Computed values

a single Fe adatom at a B step (with a triangular microfacet) of Pd(111) | PBEsol (remark: the adatom is metastable, as it's lower once it enters or rearranges the surface) | distance to the nearest Pd atom (at the step's foot) 2.39 Å | Bader charge (at the step's foot) 0.64 e | magnitude of its Hirshfeld spin moment (at the step's foot) 3.51 μB
Aurivillius-phase Ta₂Bi₂SrO₉ (space group Cmc2₁), Ir incorporated on the Bi sublattice | r²SCAN (remark: the spin is unsure) | local moment on the Ir atom (charge +2, in its PAW sphere) 1.05 μB | local moment on the Ir atom (charge +1, in its PAW sphere) 0.64 μB | local moment on the Ir atom (charge -1, in its PAW sphere) 0.81 μB
hexagonal VN (space group P6̄m2), Zn impurity, rich limits set by the pure elements or spontaneous vacancies, ignoring other compounds | PBEsol on r2SCAN geometries (remark: not checked against measurements; a structure wasn't relaxed in its final electronic state) | equilibrium activation energy of diffusion as an interstitial, from its most stable site (V-rich) 7.52 eV | equilibrium activation energy of diffusion as an interstitial, from its most stable site (N-rich) 10.28 eV
uncoated AlN(101̄0) substrate, ordered monolayer of the thiol C11H25NS (R-SH → RS* + H*, R = 11-aminoundecyl, H* on a surface anion) | BEEF-vdW on rev-vdW-DF2 geometries (remark: not checked against measurements; a small difference, which magnifies errors) | reaction energy per added molecule (on going from 2.59 to 3.24 per nm², negative if favourable) -3.5 eV | reaction energy per added molecule (on going from 3.24 to 4.32 per nm², negative if favourable) -3.5 eV
reaction of adsorbed IrCl(CO)₃ with adsorbed Zn to give adsorbed Ir(CO)₃ and adsorbed ZnCl on Ir(111) pre-covered with 15.5 Zn atoms per nm², 1.03 nm² cell | RPBE//rev-vdW-DF2 (remark: it may split as it lands; the barrier may be too low, as DFT didn't follow the whole path; DFT didn't follow the whole path; the top lies below the separated reactants or products) | activation barrier from the separately adsorbed reactants -0.64 eV
quartz (SiO₂) (space group P3₂21), Sn incorporated on the Si sublattice paired with Al incorporated on the Si sublattice, charge +1, spin 1, about C1 symmetry, nucleus: Sn with 4 O at 1.87 to 2.05 Å, part of the defect, 2.05 Å from the atom with the most spin | HSE06 (remark: HSE06, which gave the structure, may spread the hole too far) | net spin on the atom (in its Voronoi cell) -0.007 electrons | net s spin on the atom (in its PAW sphere) -0.004 electrons | net p spin on the atom (in its PAW sphere) -0.010 electrons | net f spin on the atom (in its PAW sphere) 0.004 electrons
amorphous oxide of Ga and Zn in the atomic ratio 1:2, Zn atom (bonded to 4 O; 3.27 Å from the defect) at an O vacancy with one H 4.0 Å away (charge -1; as H on metal; the missing O was bonded to 1 Ga and 2 Zn; the metals nearest to the vacant site are Zn at 1.4 Å, Zn at 1.7 Å, Ga at 2.1 Å, Ga at 3.1 Å and Zn at 3.2 Å) | HSE06 on r2SCAN geometries (remark: such values missed their lab check; a learned potential made the glass; metals trap two of the electrons, and in HSE06 such forms are almost never as stable as charge +1) | quadrupole coupling C_Q of ⁶⁷Zn -14.2 MHz
GeH₄ adsorbed on a bare GaN(101̄0) slab, coverage 1.01 per nm², intact | r2SCAN+rVV10 (remark: at best metastable, as a reacted form is lower in r2SCAN+rVV10) | net Bader charge on the adsorbate 0.05 e | vacuum level shift on adsorption -0.47 eV
aqueous cleavage of the Si-Si bond of Si(NH2)3-SiH3 (a cluster model of silicon-rich nitride) by water, 3 further explicit waters, in pure water, associative path | LC-ωPBE-D3(BJ)/SMD//B3LYP-D4 (remark: this method missed its lab check) | Gibbs energy barrier at 25 °C (largest rise from the reactants or any minimum reached first) 82.4 kJ/mol | log10 of the Eyring rate per bond in s⁻¹ (25 °C, in pure water) -1.6
pristine Rh(111) slab, band of the symmetric C-H stretch of CH3 bonded to O (one mode per cell) at the reacting site before the step OMe* → O* + CH3* (earlier: OMe is adsorbed alone), 1.0 nm² cell | r2SCAN+rVV10 (remark: not checked against measurements) | infrared intensity (per cell, field normal to the surface) 22 km/mol
Sb_3 on unpassivated Si(100) p(2×2) (buckled-dimer reconstruction), lowest form found, unreacted with the surface | PBEsol (remark: the same calculation in r2SCAN+rVV10 missed its lab check) | binding energy per atom against free atoms (positive if bound) 3.50 eV
t-phase Hf₀.₅Zr₀.₅O₂ (space group P42/nmc) with 6.25 cation% Y and 6.25 cation% P, stress-free, one quasi-random Hf14Zr14Y2P2O64 cell | HSE06 (remark: not checked against measurements; the tetragonal cell is distorted, and is tetragonal only on average) | mean optical permittivity 4.39
a-InGaZnO (In:Ga:Zn = 4:1:1), O atom (neighbours Zn at 1.97 Å (which has 4 O), In at 2.10 Å (5 O), In at 2.10 Å (5 O), In at 2.38 Å (4 O); 2.32 Å from the defect) at an O vacancy holding two H (charge 0; as two H on metals; the missing O was bonded to 3 In; nearest metals In at 2.1 Å, In at 2.2 Å, In at 2.2 Å, In at 3.0 Å and In at 3.4 Å) | HSE06 on r2SCAN geometries (remark: such values missed their lab check; a learned potential made the glass) | quadrupole coupling C_Q of ¹⁷O 3.37 MHz | field-gradient asymmetry η 0.66
alpha-Al2O3 (space group R-3c), interstitial Cu, charge +2, 1 unpaired electron | r²SCAN | distance from Cu to O (the 2 nearest O) 1.92 Å | stretching force constant between Cu and O (the 2 nearest O) 9.4 eV/Å² | distance from Cu to O (the 3rd to 4th nearest O) 2.01 Å | stretching force constant between Cu and O (the 3rd to 4th nearest O) 6.3 eV/Å² | distance from Cu to O (the 5th to 6th nearest O) 2.03 Å | stretching force constant between Cu and O (the 5th to 6th nearest O) 5.8 eV/Å²
gaseous Ag(C8H23Si3)(C11H20N2) (C8H23Si3 has SMILES CC[Si-]([Si](C)(C)C)[Si](C)(C)C, C11H20N2 has SMILES CC(C)(C)n1[c-][n+](C(C)(C)C)cc1), from the crystal with space group P-1, 2 formula units per primitive cell | rev-vdW-DF2 | lowest harmonic wavenumber 9 cm-1
gaseous SiCl3(iPr-amd)⁻, doublet, anion of: trichloro(N,N'-diisopropylacetamidinato)silane | ωB97X-D3(BJ) | largest Cl-Si-N angle 155 degrees | N-Si-N angle 74 degrees
shorted capacitor of wurtzite Al0.67Sc0.33N (0001) on Ti-ended TiN(111) and under W(110), 8 cation planes thick, ordered alloy with zigzag chains of the rarer cation, rock-salt TiN and bcc W strained to fit the film, abrupt single-domain model, polarized away from the top interface, at the interface that the polarization points away from | r2SCAN+rVV10 (remark: not checked against measurements; the bottom electrode is strained by up to 5.6%) | distance from the film's outermost cations to the electrode's first plane 2.57 Å | buckling of the electrode's first plane 0.25 Å | Bader charge of the nearer half of the electrode 3.31 e/nm² | mean Bader charge of the film's outermost N -2.00 e | greatest height of the film's N beyond its outermost cations 0.91 Å
tetragonal RuO₂ (space group P4₂/mnm), P diffusing interstitially, at the highest saddle for diffusion in three dimensions, P next to 5 O | r²SCAN (remark: run without spin, though r2SCAN would give the crystal moments) | vibrational energy ħω of P in the fixed host (lowest of three modes) 48 meV | vibrational energy ħω of P in the fixed host (middle of three modes) 62 meV | vibrational energy ħω of P in the fixed host (highest of three modes) 76 meV
hexagonal Co (space group P6₃/mmc), freestanding (0001) thin film (t = 1.19 nm), 6 atomic layers, with 9.6 O atoms/nm² adsorbed in an ordered layer on the top face | PBEsol | largest atomic magnetic moment 1.71 μB | lowest atomic magnetic moment (negative if opposed to the largest) 0.06 μB | net sum of the atomic magnetic moments (per 13-atom cell) 18.69 μB
orthorhombic NiSi (space group Pnma), suspended 1.51 nm diameter [001]-oriented nanowire, 84 atoms per repeat, as Ni42Si42 | r²SCAN (remark: partly reconstructed from the ideal cut) | mean change in bond length on relaxing from the ideal cut 0.4 % | largest distance between nuclei across the wire 14.2 Å
amorphous In-Ga-Zn oxide (In:Ga:Zn = 10:1:1), In atom (bonded to 6 O; 3.70 Å from the defect) at an O vacancy holding one H (charge +1; as H on metal; the missing O was bonded to 2 Ga and 1 Zn; nearest metals Ga at 1.8 Å, Zn at 1.9 Å, Ga at 2.8 Å, Ga at 3.2 Å and In at 3.5 Å) | HSE06 on r2SCAN geometries (remark: such values missed their lab check, which had only other elements; a learned potential made the glass) | quadrupole coupling C_Q of ¹¹⁵In 177 MHz
OH-terminated monoclinic HfO₂(001) (7.6 bridging OH nm⁻²), band of the Hf-O stretch of O bonded to two Hf (mixed with the antisymmetric Hf-O stretch of O bonded to three Hf; skeletal bend at Hf bonded to Cl and four O; one mode per cell) at the reacting site after the step O-H* + (O)2HfCl2* → (O)3HfCl* + HCl (earlier: HfCl4 binds at O-H and loses Cl as HCl, then the grafted group loses Cl as HCl to another O-H; one surface proton had also moved), 1.1 nm² cell | r2SCAN+rVV10 (remark: the product may have lower forms) | mean length of the stretching bonds 1.991 Å | Cartesian force constant between the bond's two atoms (along the bond) 12.8 eV/Å²
nickel interstitial in amorphous WO₃, charge +3, Fermi level at mid-gap, mean over cells' lowest sites | PBEsol on r2SCAN geometries (remark: not checked against measurements; a learned potential made the glass; charge or spin leaves the guest in some cells; the glass settled further in some cells; this method may prefer other sites) | solution energy (against bulk Ni) -0.48 eV | solution energy (against a free Ni atom) -5.94 eV
monoclinic ZrO₂ (space group P2₁/c), Nb incorporated on the Zr sublattice paired with C incorporated on the O sublattice, in its lowest form at each charge | r²SCAN (remark: not checked against measurements) | lowest principal value of the elastic dipole (positive if it expands the crystal) (charge +3, Fermi level at the valence band top) -4.3 eV | middle principal value of the elastic dipole (positive if it expands the crystal) (charge +3, Fermi level at the valence band top) 1.8 eV | highest principal value of the elastic dipole (positive if it expands the crystal) (charge +3, Fermi level at the valence band top) 7.6 eV
dissociation of SiBr₃I* into SiBr₂I* and Br* on the Si-terminated HfSi(210) surface (lattice parameters b < c < a) | harmonic transition-state theory on r2SCAN+rVV10//rev-vdW-DF2 (remark: the same calculation in rev-vdW-DF2 missed its lab check on barriers; an adsorbate has partly split; a pose with a barely broken bond is lower; a lower path, on which other bonds change too, may exist; the barrier may be too low, as DFT didn't follow the whole path; it probably has a faster way to split) | log10 of the forward rate constant in s⁻¹ (200 °C) 9.9 | log10 of the forward rate constant in s⁻¹ (300 °C) 10.2 | log10 of the forward rate constant in s⁻¹ (400 °C) 10.4
ferroelectric TaLiO₃, Au incorporated on the Li sublattice, in the growth that favours it most, with chemical potentials relative to the elements of 0 eV for Au and -3.31 eV for Li | r2SCAN with HSE06 band edges (remark: not checked against measurements) | formation energy with Fermi level at valence band top (charge +3) -3.90 eV | formation energy with Fermi level at valence band top (charge +2) -1.89 eV | formation energy with Fermi level at valence band top (charge +1) 0.45 eV | formation energy with Fermi level at valence band top (charge 0) 2.61 eV | formation energy with Fermi level in mid gap 2.61 eV
clean GaAs(110) surface with an adsorbed Zn_3 cluster, unreacted with the surface | r2SCAN+rVV10 (remark: this method missed its lab check; may include a change of the surface itself) | energy of the heaped or upright form less the flat-lying form 0.54 eV
amorphous InGaZnO₄ with 6.9 OH/nm², band of the bend of OH bonded to Ga and In (the lower in wavenumber of 2 such; one mode per cell) at the reacting site before the step O-H* + Si2Cl6 → O-Si(SiCl3)Cl2* + HCl (SiCl3 = trichlorosilyl), 1.2 nm² cell | PBEsol (remark: not checked against measurements; one small patch, and a learned potential made the glass; less sure, as it couples to atoms that were held; rough, from few k-points) | infrared intensity (per cell, summed over both in-plane directions) 55 km/mol
otherwise adsorbate-free GaP(001)-2×4 with cation–anion mixed dimers, reaction H2(g) + Cl* → H* + HCl(g) (exchange with a surface group; the molecule's H atom bonds to the surface group's Cl atom, and the rest of the molecule stays on the surface) at a surface Ga atom, a neighbouring P bears H, 2.36 nm² cell | transition-state theory on HSE06-D3(BJ)//r2SCAN+rVV10 (remark: not checked against measurements) | log10 of the rate of crossing the barrier in s⁻¹ (from the gas at 1 Torr, per free site, 400 °C) -5.2 | log10 of the rate of crossing the barrier in s⁻¹ (from the gas at 1 Torr, per free site, 550 °C) -3.6 | log10 of the rate of crossing the barrier in s⁻¹ (from the gas at 1 Torr, per free site, 700 °C) -2.5
β-Si₃N₄, interstitial Zn, charge +2 | r2SCAN + T-matrix (remark: not checked against measurements; the defect's scattering is probably a little low; a charged defect's resonance can depend on the cell's size; this method makes the pure crystal's conductivity far too high; rough, as an atom is too loosely held to be harmonic) | lowest resonant phonon-scattering frequency (sharp or broad, from the scattering phase shifts) 1.2 THz
amorphous oxide of Ga and Zn in the atomic ratio 5:1, O atom (bonded to 1 Ga and 3 Zn; 2.92 Å from the defect) at an O vacancy holding one H (charge -1; as H on metal; the missing O was bonded to 2 Ga and 2 Zn; nearest metals Zn at 1.6 Å, Ga at 1.8 Å, Ga at 2.1 Å, Zn at 2.2 Å and Ga at 3.2 Å) | r²SCAN (remark: such values missed their lab check; a learned potential made the glass; metals trap two of the electrons) | quadrupole coupling C_Q of ¹⁷O 4.01 MHz | field-gradient asymmetry η 0.61
B/Lu co-doped rocksalt AlN with 4.17% B and 4.17% Lu on the cation sites, stress-free, one quasi-random Al44B2Lu2N48 cell | HSE06 on r2SCAN+rVV10 geometries (remark: not checked against measurements) | highest filled level relative to the wurtzite phase's (aligned at the anions) 0.95 eV | lowest empty level relative to the wurtzite phase's (aligned at the anions) 0.07 eV